diamond cubic Si, substitutional gold dopant paired with interstitial fluorine, charge +1, spin 1/2, about Cs symmetry, nucleus: Si with 3 Si at 2.34 Å and 1 Au at 2.46 Å, with the most spin by hybrid DFT (HSE06) (remark: the isotropic part lacks core polarization) -> weakest principal silicon-29 hyperfine coupling -53.2 MHz, ²⁹Si principal hyperfine coupling constant (intermediate in magnitude) -53.7 MHz, silicon-29 hyperfine interaction along the principal axis of strongest coupling -167 MHz
beta-Si$_3$N$_4$, magnesium on the silicon site, charge 0, spin 1, about Cs symmetry, nucleus: Si with 4 N at 1.72 to 1.74 Å, 1.74 Å from the atom with the most spin by hybrid DFT (HSE06) (remark: the isotropic part lacks core polarization) -> weakest principal silicon-29 hyperfine coupling 13.9 MHz, ²⁹Si principal hyperfine coupling constant (intermediate in magnitude) 14.3 MHz, silicon-29 hyperfine interaction along the principal axis of strongest coupling 14.6 MHz